DFT results

Formula; Symmetry; Case; Theory; Remark; Surface energy [J/m²]
YInTe3; No. 40; (010) facet; r2SCAN+rVV10; -; 0.1
PtSi15B8P8; C2; (100) surface; r2SCAN; -; 1.4
Ti4Mo2Si5; No. 72; (141) facet; r2SCAN; -; 2.3
CaS; F-43m; (331) surface; r2SCAN; may be polar; 0.8
Th; No. 225; (111) facet; r2SCAN+D4; -; 1.2
InSnS3; No. 162; (21-30) facet; r2SCAN+rVV10; -; 0.3
BaHf(BO3)2; No. 148; (10-17) facet; r2SCAN; -; 0.8
rock-salt RbBr; Fm-3m; (210) surface; r2SCAN; -; 0.2
Ag2CuSbO4; No. 1; (100) facet; r2SCAN; -; 0.5
Mn3Co; Cmcm; (021) surface; r2SCAN; -; 2.0
MnZrO3; No. 148; (10-17) facet; r2SCAN; -; 0.8
ZnRhB4C16N16; No. 12; (100) facet; r2SCAN+rVV10; -; 0.4
Ag8Se; I4/mmm; (101) surface; r2SCAN+rVV10; -; 0.9
AuZn3; No. 194; (10-13) facet; r2SCAN; -; 0.9
LaMnSi2; Cmcm; (170) surface; r2SCAN; -; 1.2
ordered Sn0.125Ge0.875; No. 215; (331) facet; r2SCAN+rVV10; -; 1.2
Zn2Sn2As3P; No. 5; (40-1) facet; r2SCAN+rVV10; may be polar; 0.9
CaAu6; No. 15; (201) facet; r2SCAN; -; 1.0
BaAu11Zn; No. 12; (001) facet; r2SCAN; -; 0.8
Pd7InGe2; No. 139; (105) facet; r2SCAN; -; 1.4
CaSnO3; Pnma; (010) surface; r2SCAN; -; 1.4
MgZr8; No. 63; (001) facet; PBEsol; -; 1.6
Ca4RuO6; No. 167; (10-10) facet; r2SCAN; -; 1.2
ordered Hf0.75Zr2.25O; No. 155; (01-12) facet; r2SCAN; -; 2.1
Nb5S4; No. 87; (120) facet; r2SCAN; perhaps lowered by a distortion; 1.1
KZnAs; No. 194; (11-23) facet; r2SCAN; -; 0.5
orthorhombic LaScO3; -; (001) facet; r2SCAN+rVV10; -; 1.5
Rb2Bi4Se7; No. 11; (001) facet; r2SCAN; -; 0.2
Ag3BiSe4; C2/m; (110) surface; r2SCAN+rVV10; -; 0.6
Si5O(PO4)6; No. 148; (10-14) facet; r2SCAN; perhaps lowered by a distortion; 1.5
Bi3Te2S2; No. 166; (0001) facet; r2SCAN+rVV10; -; 0.1
Hg3Sb2As4; C2/c; (11-1) surface; r2SCAN+rVV10; -; 0.5